| Compound | Symmetry | Theory | Result |
|---|---|---|---|
| maricite-type sodium iron(II) phosphate | - | r²SCAN+U | distance between the nearest phosphorus and oxygen atoms 1.53 Å; distance between the nearest iron and oxygen atoms 2.09 Å; distance between the nearest sodium and oxygen atoms 2.30 Å |
| F6 Fe1 Ti1 | No. 5 | r²SCAN+U | distance between the nearest titanium and fluorine atoms 1.86 Å; distance between the nearest iron and fluorine atoms 2.02 Å |
| C16H24MnN6O10S4 | No. 2 | r²SCAN+rVV10 | distance between the nearest hydrogen and oxygen atoms 0.98 Å; distance between the nearest nitrogen and hydrogen atoms 1.01 Å; distance between the nearest hydrogen and carbon atoms 1.08 Å; distance between the nearest nitrogen and carbon atoms 1.28 Å; C–C nearest-neighbor distance 1.39 Å; distance between the nearest oxygen and sulfur atoms 1.46 Å |
| Cr1 Ni5 Pd2 | No. 139 | r2SCAN meta-GGA | distance between the nearest chromium and nickel atoms 2.48 Å; Ni–Ni nearest-neighbor distance 2.48 Å; Pd–Pd nearest-neighbor distance 2.58 Å |
| F4 Gd1 Rb1 | No. 123 | r2SCAN meta-GGA | distance between the nearest gadolinium and fluorine atoms 2.34 Å; distance between the nearest rubidium and fluorine atoms 2.80 Å |
| In2 Sn1 | No. 12 | r2SCAN meta-GGA | Sn–Sn nearest-neighbor distance 2.97 Å; distance between the nearest indium and tin atoms 3.08 Å |
| Cl2 La2 Sn1 | No. 164 | r²SCAN+rVV10 | distance between the nearest lanthanum and chlorine atoms 2.99 Å; distance between the nearest lanthanum and tin atoms 3.25 Å |
| Na2Ge(OH)6 (sodium hexahydroxogermanate(IV)) | No. 148 | r²SCAN+rVV10 | distance between the nearest oxygen and hydrogen atoms 0.97 Å; distance between the nearest germanium and oxygen atoms 1.90 Å; distance between the nearest sodium and oxygen atoms 2.38 Å |
| RuB4 (ruthenium tetraboride) | No. 59 | r2SCAN meta-GGA | B–B nearest-neighbor distance 1.65 Å; distance between the nearest ruthenium and boron atoms 2.17 Å |
| Al1 Co1 Hf1 Zn1 | No. 216 | r2SCAN meta-GGA | distance between the nearest cobalt and aluminum atoms 2.67 Å; distance between the nearest hafnium and zinc atoms 2.67 Å |
| Au1 Cu3 Ge1 | No. 63 | r2SCAN meta-GGA | distance between the nearest copper and germanium atoms 2.39 Å; distance between the nearest copper and gold atoms 2.56 Å |
| CaPtO3 | P6322 | r2SCAN meta-GGA | distance between the nearest platinum and oxygen atoms 2.03 Å; distance between the nearest calcium and oxygen atoms 2.39 Å |